Simulation summary

hexagonal NbSb (niobium antimonide) (P6_3/mmc) was studied in r2SCAN, where its shear modulus equals 65 GPa and its E equals 166 GPa.
cubic NiBeSi (nickel beryllium silicide) (F-43m) was studied in r2SCAN, where its shear modulus equals 39 GPa and its E equals 107 GPa.
Within r2SCAN, orthorhombic rubidium peroxide (Immm) is found to have a shear modulus of 11 GPa and an E of 29 GPa.
Within r2SCAN, orthorhombic Zn2Ru5Se10S2 (Pca2_1) is found to have a shear modulus of 81 GPa and an E of 201 GPa.
SrLaCrO4 (I4mm) was studied in r2SCAN, where its shear modulus equals 89 GPa and its E equals 224 GPa.
Within PBE, MgAg2In (Fm-3m) is found to have a shear modulus of 21 GPa and an E of 57 GPa.
Within r2SCAN, tetragonal intermetallic TaNb2Au2 (I4/mmm) (ISPIN = 1) is found to have a shear modulus of 66 GPa and an E of 177 GPa.
tetragonal LiSiBO4 (I-4) was studied in r2SCAN, where its shear modulus equals 69 GPa and its E equals 166 GPa.
LaCr2Si2C (P4/mmm) (no spin) was studied in r2SCAN, where its shear modulus equals 117 GPa and its E equals 283 GPa.
Within r2SCAN, PbGeO4 (Cmmm) is found to have a shear modulus of 79 GPa and an E of 207 GPa.
Within r2SCAN, hexagonal LiEuAs (lithium europium arsenide) (P6_3/mmc) is found to have a shear modulus of 39 GPa and an E of 91 GPa.
Within r2SCAN+rVV10, tetragonal FeGa2Se4 (iron gallium selenide) (P-42c) is found to have a shear modulus of 22 GPa and an E of 57 GPa.
Within r2SCAN+rVV10, rhombohedral zinc bromide (R-3m) is found to have a shear modulus of 13 GPa and an E of 33 GPa.
NaHF2 (Fdd2) was studied in PBE, where its shear modulus equals 5.7 GPa and its E equals 16 GPa.
Within r2SCAN, orthorhombic ScReB4 (scandium rhenium boride) (Cmmm) is found to have a shear modulus of 190 GPa and an E of 455 GPa.
tetragonal chromium monoboride (I4_1/amd) (ISPIN = 1) was studied in r2SCAN, where its shear modulus equals 249 GPa and its E equals 594 GPa.
Within r2SCAN+U, tetragonal FeTiSbO6 (P4_2nm) is found to have a shear modulus of 108.1 GPa and an E of 278 GPa.
Within PBE, hexagonal Na2Nb3B14 (sodium niobium boride) (P6/mmm) is found to have a shear modulus of 133 GPa and an E of 322 GPa.
Within PBE, orthorhombic dimanganese boride is found to have a shear modulus of 177 GPa and an E of 433 GPa.
triclinic YCu3Al4O12 (yttrium copper aluminum oxide) (P-1) was studied in r2SCAN, where its shear modulus equals 128 GPa and its E equals 324 GPa.
Within r2SCAN, Heusler Co2TiSi is found to have a shear modulus of 117.3 GPa and an E of 298 GPa.
ZrB (Pmmm) was studied in PBE, where its shear modulus equals 121.2 GPa and its E equals 290 GPa.
Within r2SCAN+rVV10, Mg2CdSb2 (Cm) is found to have a shear modulus of 12 GPa and an E of 34 GPa.
orthorhombic NaCuMn2O6 (sodium copper manganese oxide) (Cmcm) was studied in r2SCAN+rVV10, where its shear modulus equals 51 GPa and its E equals 127 GPa.
Within r2SCAN, Ta2NiC2 (I4/mmm) is found to have a shear modulus of 172 GPa and an E of 429 GPa.
orthorhombic Dy3Cu4Ge4 (dysprosium copper germanide) (Immm) was studied in PBE, where its shear modulus equals 67.2 GPa and its E equals 164 GPa.
TaBe2B2 (I4/mmm) was studied in r2SCAN, where its shear modulus equals 198 GPa and its E equals 461 GPa.
Within r2SCAN, cubic Gd3HgN (gadolinium mercury nitride) (Pm-3m) is found to have a shear modulus of 58 GPa and an E of 142 GPa.
Within r2SCAN+rVV10, zinc-blende silver iodide is found to have a shear modulus of 4 GPa and an E of 12 GPa. In the lab, AgI (β, P63mc) shows a shear modulus of 4.4 GPa and a Young's modulus of 12 GPa.
cubic intermetallic IrGa (P2_13) was studied in PBE, where its shear modulus equals 71.5 GPa and its E equals 191 GPa.
Within PBE, rhombohedral Tm3Sc3S8 (thulium scandium sulfide) (R-3m) is found to have a shear modulus of 53 GPa and an E of 132 GPa.
Within r2SCAN, TaBeP (Pnma) is found to have a shear modulus of 108.4 GPa and an E of 274 GPa.